amorphous In-Zn oxide (In:Zn = 1:2), O atom (neighbours Zn at 1.92 Å (which has 4 O), Zn at 1.93 Å (4 O), In at 2.08 Å (6 O)), defect-free, quenched sample 4
functional: r2SCAN
remark: not checked against measurements; a learned potential made the glass
initial-state O 1s binding-energy shift (relative to its element's mean in the defect-free film): -0.52 eV

the aqueous cleavage of the Si-N bond of Si(NHSiH3)2(NH2)-NH2 (a cluster model of silicon nitride) by F⁻ with NH4⁺, 3 further explicit waters, etchant at 1 mol/L, its parts already together, associative path
functional: PBE0-D3(BJ)/SMD//B3LYP-D4
remark: this method missed its lab check; the change with temperature is unreliable; ωB97M-V's Si-N barriers are far below those from measured etch rates
log10 of the Eyring rate per bond in s⁻¹ (80 °C, 1 mol/L of preassociated etchant): 4.5

an interstitial N2 molecule in amorphous In-Ga-Zn oxide (In:Ga:Zn = 1:1:4), mean over sites beside voids
functional: HSE06 + transition-state theory with r2SCAN prefactors
remark: a learned potential made the glass; not checked against measurements; a lower hop is often missed; one hop doesn't show how mobile it is
log10 of the lowest-barrier hop's rate per second (charge 0, N2 moves to another place, at 100 °C): -12.1
log10 of the lowest-barrier hop's rate per second (charge 0, N2 moves to another place, at 250 °C): -5.0
log10 of the lowest-barrier hop's rate per second (charge 0, N2 moves to another place, at 400 °C): -1.2

the aqueous cleavage of the Si-Br bond of Si(SiH3)3-Br (a cluster model of silicon after a halogen's etch) by water, no further explicit waters, etchant at 1 mol/L, direct path with no adduct
functional: LC-ωPBE-D3(BJ)/SMD//B3LYP-D4
remark: this method missed its lab check
Gibbs energy of the reactant complex relative to the separated reactants (25 °C): 18.9 kJ/mol
Gibbs energy of the product complex relative to the separated reactants (25 °C): 48.8 kJ/mol